Simulation summary

Crystal, System, Functional, Remark, Log10 of the uptake rate on Cu(111) over that on SiOCH (250 °C), Log10 of the uptake rate on Cu(111) over that on SiOCH (400 °C), Log10 of the uptake rate on Cu(111) over that on SiOCH (550 °C)
"adsorbate-free Cu(111) against model SiOCH (methylated a-SiO2, 2.8 Si-bound CH3 and 1.4 OH per square nanometre)", "initial uptake of TiI4 with no inhibitor, precursor gas at 10 Pa", transition-state theory on r²SCAN+rVV10 (no better than guessing on published processes), "this method missed its lab check on sticking probabilities; first steps on ideal surfaces, not a film's selectivity; one patch of a glass that a learned potential made; the slab may have a lower form; this approach missed its lab check on selectivity; uptake on Cu(111) may be too high", 3.6, 3.9, 4.0